Calculated properties

an isolated system of one neutral aluminum atom and one neutral iridium atom (lowest electronic state found, relative to the separate atoms) was studied in scalar-relativistic r2SCAN (remark: not checked against measurements), where its interatomic potential at 0.6 Å equals 795.9 eV, its interatomic potential at 0.7 Å equals 469.2 eV and its interatomic potential at 0.8 Å equals 288.0 eV.
an isolated system of one neutral cobalt atom and one neutral barium atom (lowest electronic state found, relative to the separate atoms) was studied in scalar-relativistic MP2 (remark: not checked against measurements), where its interatomic potential at 1 Å equals 144.7 eV, its interatomic potential at 1.1 Å equals 86.85 eV, its interatomic potential at 1.2 Å equals 52.06 eV, its interatomic potential at 1.3 Å equals 30.44 eV and its interatomic potential at 2.2 Å equals 0.389 eV.
an isolated system of one neutral fluorine atom and one neutral chlorine atom (lowest electronic state found, relative to the separate atoms) was studied in scalar-relativistic PBE0 (remark: not checked against measurements), where its interatomic potential at 0.1 Å equals 11319.1 eV, its interatomic potential at 0.125 Å equals 7947.3 eV, its interatomic potential at 0.15 Å equals 5867.8 eV, its interatomic potential at 0.2 Å equals 3476.3 eV, its interatomic potential at 0.25 Å equals 2190.7 eV and its interatomic potential at 0.3 Å equals 1449.7 eV.
an isolated system of one neutral selenium atom and one neutral cesium atom (lowest electronic state found, relative to the separate atoms) was studied in scalar-relativistic r2SCAN (remark: not checked against measurements), where its interatomic potential at 1.3 Å equals 73.75 eV, its interatomic potential at 1.4 Å equals 50.42 eV, its interatomic potential at 1.5 Å equals 34.29 eV, its interatomic potential at 1.6 Å equals 23.23 eV, its interatomic potential at 1.8 Å equals 10.17 eV and its interatomic potential at 2 Å equals 3.603 eV.
Within scalar-relativistic r2SCAN, an isolated system of one neutral technetium atom and one neutral tungsten atom (lowest electronic state found, relative to the separate atoms) (remark: not checked against measurements; r2SCAN's free Tc atom has a configuration that isn't the lowest in CCSD(T); lacks spin-orbit coupling, which matters here) is found to have an interatomic potential at 1.8 Å of -2.560 eV and an interatomic potential at 2 Å of -3.674 eV.
an isolated system of one neutral chlorine atom and one neutral palladium atom (lowest electronic state found, relative to the separate atoms) was studied in scalar-relativistic CCSD(T) (remark: not checked against measurements), where its interatomic potential at 0.7 Å equals 494.5 eV, its interatomic potential at 0.8 Å equals 293.9 eV, its interatomic potential at 0.9 Å equals 174.7 eV, its interatomic potential at 1 Å equals 106.2 eV, its interatomic potential at 1.1 Å equals 65.97 eV and its interatomic potential at 1.2 Å equals 41.18 eV.
an isolated system of one neutral hafnium atom and one neutral tantalum atom (lowest electronic state found, relative to the separate atoms) was studied in scalar-relativistic r2SCAN (remark: not checked against measurements; lacks spin-orbit coupling, which matters here), where its interatomic potential at 1.8 Å equals 1.123 eV, its interatomic potential at 2 Å equals -1.870 eV and its interatomic potential at 2.2 Å equals -3.039 eV.
an isolated system of one neutral fluorine atom and one neutral iridium atom (lowest electronic state found, relative to the separate atoms) was studied in scalar-relativistic r2SCAN (remark: not checked against measurements), where its interatomic potential at 0.5 Å equals 1022.2 eV, its interatomic potential at 0.6 Å equals 550.6 eV and its interatomic potential at 0.7 Å equals 305.4 eV.
an isolated system of one neutral nitrogen atom and one neutral hafnium atom (lowest electronic state found, relative to the separate atoms) was studied in scalar-relativistic CCSD(T) (remark: not checked against measurements), where its interatomic potential at 0.2 Å equals 8004.4 eV, its interatomic potential at 0.25 Å equals 4869.7 eV, its interatomic potential at 0.3 Å equals 3167.2 eV, its interatomic potential at 0.35 Å equals 2127.5 eV, its interatomic potential at 0.4 Å equals 1464.1 eV and its interatomic potential at 0.45 Å equals 1035.1 eV.
Within scalar-relativistic CCSD(T), an isolated system of one neutral boron atom and one neutral germanium atom (lowest electronic state found, relative to the separate atoms) (remark: not checked against measurements) is found to have an interatomic potential at 1.4 Å of 2.789 eV, an interatomic potential at 1.5 Å of 0.574 eV and an interatomic potential at 1.6 Å of -0.971 eV.
an isolated system of one neutral fluorine atom and one neutral sodium atom (lowest electronic state found, relative to the separate atoms) was studied in scalar-relativistic MP2 (remark: not checked against measurements), where its interatomic potential at 1.5 Å equals -2.895 eV.
an isolated system of one neutral potassium atom and one neutral yttrium atom (lowest electronic state found, relative to the separate atoms) was studied in scalar-relativistic r2SCAN (remark: not checked against measurements), where its interatomic potential at 0.6 Å equals 786.3 eV, its interatomic potential at 0.7 Å equals 493.6 eV, its interatomic potential at 0.8 Å equals 319.7 eV, its interatomic potential at 0.9 Å equals 209.1 eV, its interatomic potential at 1 Å equals 138.6 eV and its interatomic potential at 1.1 Å equals 94.66 eV.
Within scalar-relativistic PBE0, an isolated system of one neutral manganese atom and one neutral technetium atom (lowest electronic state found, relative to the separate atoms) (remark: not checked against measurements) is found to have an interatomic potential at 2 Å of -0.415 eV.
Within scalar-relativistic MP2, an isolated pair of neutral Cr and Os atoms (lowest electronic state found, relative to the separate atoms) (remark: not checked against measurements; lacks spin-orbit coupling, which matters here) is found to have an interatomic potential at 1 Å of 124.5 eV, an interatomic potential at 1.1 Å of 70.38 eV, an interatomic potential at 1.8 Å of -2.526 eV and an interatomic potential at 2 Å of -0.616 eV.
Within scalar-relativistic CCSD(T), an isolated system of one neutral bromine atom and one neutral rhodium atom (lowest electronic state found, relative to the separate atoms) (remark: not checked against measurements) is found to have an interatomic potential at 1.6 Å of 7.970 eV, an interatomic potential at 1.8 Å of 0.826 eV, an interatomic potential at 2 Å of -1.967 eV and an interatomic potential at 2.2 Å of -2.916 eV.
Within scalar-relativistic MP2, an isolated pair of neutral Rh and Hf atoms (lowest electronic state found, relative to the separate atoms) (remark: not checked against measurements; less sure, as one determinant describes the pair poorly) is found to have an interatomic potential at 0.6 Å of 1888.2 eV.
an isolated pair of neutral Be atoms (lowest electronic state found, relative to the separate atoms) was studied in scalar-relativistic r2SCAN (remark: not checked against measurements), where its interatomic potential at 1.2 Å equals 6.062 eV, its interatomic potential at 1.3 Å equals 4.281 eV, its interatomic potential at 1.4 Å equals 3.014 eV, its interatomic potential at 1.5 Å equals 1.825 eV, its interatomic potential at 1.6 Å equals 1.002 eV and its interatomic potential at 1.8 Å equals 0.139 eV.
Within scalar-relativistic Hartree-Fock, an isolated system of one neutral argon atom and one neutral palladium atom (lowest electronic state found, relative to the separate atoms) (remark: not checked against measurements) is found to have an interatomic potential at 2 Å of 2.027 eV, an interatomic potential at 2.2 Å of 0.998 eV and an interatomic potential at 2.4 Å of 0.541 eV.
Within scalar-relativistic r2SCAN, an isolated pair of neutral Ge and Sr atoms (lowest electronic state found, relative to the separate atoms) (remark: not checked against measurements) is found to have an interatomic potential at 0.7 Å of 601.4 eV, an interatomic potential at 0.8 Å of 358.0 eV, an interatomic potential at 0.9 Å of 225.9 eV, an interatomic potential at 1 Å of 147.9 eV, an interatomic potential at 1.1 Å of 98.50 eV and an interatomic potential at 1.2 Å of 65.95 eV.
an isolated pair of neutral Hf and W atoms (lowest electronic state found, relative to the separate atoms) was studied in scalar-relativistic PBE0 (remark: not checked against measurements; lacks spin-orbit coupling, which matters here), where its interatomic potential at 1.8 Å equals 1.300 eV, its interatomic potential at 2 Å equals -1.874 eV and its interatomic potential at 2.2 Å equals -2.654 eV.
Within scalar-relativistic CCSD(T), an isolated system of one neutral manganese atom and one neutral yttrium atom (lowest electronic state found, relative to the separate atoms) (remark: not checked against measurements; less sure, as one determinant describes the pair poorly) is found to have an interatomic potential at 0.7 Å of 529.9 eV, an interatomic potential at 1.6 Å of 5.569 eV, an interatomic potential at 1.8 Å of 2.363 eV and an interatomic potential at 2 Å of 1.193 eV.
an isolated system of one neutral phosphorus atom and one neutral gold atom (lowest electronic state found, relative to the separate atoms) was studied in scalar-relativistic CCSD(T) (remark: not checked against measurements), where its interatomic potential at 1.8 Å equals 0.082 eV and its interatomic potential at 2 Å equals -1.859 eV.
Within scalar-relativistic Hartree-Fock, an isolated system of one neutral helium atom and one neutral tellurium atom (lowest electronic state found, relative to the separate atoms) (remark: not checked against measurements) is found to have an interatomic potential at 1.4 Å of 5.006 eV, an interatomic potential at 1.5 Å of 3.817 eV, an interatomic potential at 1.6 Å of 3.083 eV, an interatomic potential at 1.8 Å of 2.337 eV, an interatomic potential at 2 Å of 1.398 eV and an interatomic potential at 2.2 Å of 0.794 eV.
Within scalar-relativistic PBE0, an isolated system of one neutral hydrogen atom and one neutral cobalt atom (lowest electronic state found, relative to the separate atoms) (remark: not checked against measurements) is found to have an interatomic potential at 0.25 Å of 395.7 eV, an interatomic potential at 0.3 Å of 257.2 eV, an interatomic potential at 0.35 Å of 171.7 eV, an interatomic potential at 0.4 Å of 117.5 eV, an interatomic potential at 0.45 Å of 82.31 eV and an interatomic potential at 0.5 Å of 58.81 eV.
an isolated system of one neutral indium atom and one neutral platinum atom (lowest electronic state found, relative to the separate atoms) was studied in scalar-relativistic CCSD(T) (remark: not checked against measurements), where its interatomic potential at 0.9 Å equals 482.3 eV and its interatomic potential at 1 Å equals 306.0 eV.
Within scalar-relativistic r2SCAN, an isolated system of one neutral sodium atom and one neutral platinum atom (lowest electronic state found, relative to the separate atoms) (remark: not checked against measurements; lacks spin-orbit coupling, which matters here) is found to have an interatomic potential at 0.9 Å of 157.4 eV, an interatomic potential at 1 Å of 98.82 eV, an interatomic potential at 1.1 Å of 62.29 eV, an interatomic potential at 1.2 Å of 39.32 eV, an interatomic potential at 1.3 Å of 24.49 eV and an interatomic potential at 1.4 Å of 15.10 eV.
an isolated system of one neutral beryllium atom and one neutral krypton atom (lowest electronic state found, relative to the separate atoms) was studied in scalar-relativistic PBE0 (remark: not checked against measurements), where its interatomic potential at 1.4 Å equals 9.028 eV, its interatomic potential at 1.5 Å equals 6.376 eV, its interatomic potential at 1.6 Å equals 4.617 eV, its interatomic potential at 1.8 Å equals 2.622 eV, its interatomic potential at 2 Å equals 1.617 eV and its interatomic potential at 2.2 Å equals 1.032 eV.
Within scalar-relativistic r2SCAN, an isolated system of one neutral ruthenium atom and one neutral barium atom (lowest electronic state found, relative to the separate atoms) (remark: not checked against measurements) is found to have an interatomic potential at 0.35 Å of 9057.3 eV, an interatomic potential at 0.4 Å of 6262.6 eV, an interatomic potential at 0.45 Å of 4521.4 eV, an interatomic potential at 0.5 Å of 3348.4 eV, an interatomic potential at 0.6 Å of 1893.2 eV and an interatomic potential at 0.7 Å of 1092.3 eV.
Within scalar-relativistic MP2, an isolated system of one neutral carbon atom and one neutral magnesium atom (lowest electronic state found, relative to the separate atoms) (remark: not checked against measurements) is found to have an interatomic potential at 1.3 Å of 7.950 eV, an interatomic potential at 1.4 Å of 4.485 eV, an interatomic potential at 1.5 Å of 2.120 eV, an interatomic potential at 1.6 Å of 0.557 eV, an interatomic potential at 1.8 Å of -1.033 eV and an interatomic potential at 2 Å of -1.489 eV.
Within scalar-relativistic LDA, an isolated system of one neutral strontium atom and one neutral palladium atom (lowest electronic state found, relative to the separate atoms) (remark: not checked against measurements) is found to have an interatomic potential at 1.3 Å of 44.01 eV, an interatomic potential at 1.4 Å of 26.52 eV, an interatomic potential at 1.5 Å of 15.31 eV, an interatomic potential at 1.6 Å of 8.134 eV, an interatomic potential at 1.8 Å of 0.714 eV and an interatomic potential at 2 Å of -2.132 eV.
Within scalar-relativistic PBE0, an isolated system of one neutral sulfur atom and one neutral rhenium atom (lowest electronic state found, relative to the separate atoms) (remark: not checked against measurements; lacks spin-orbit coupling, which matters here) is found to have an interatomic potential at 1.6 Å of 3.168 eV, an interatomic potential at 1.8 Å of -2.029 eV and an interatomic potential at 2 Å of -3.813 eV.
an isolated system of one neutral neon atom and one neutral zinc atom (lowest electronic state found, relative to the separate atoms) was studied in scalar-relativistic r2SCAN (remark: not checked against measurements), where its interatomic potential at 1.6 Å equals 3.374 eV, its interatomic potential at 1.8 Å equals 1.684 eV, its interatomic potential at 2 Å equals 0.892 eV, its interatomic potential at 2.2 Å equals 0.485 eV, its interatomic potential at 2.4 Å equals 0.263 eV and its interatomic potential at 2.6 Å equals 0.140 eV.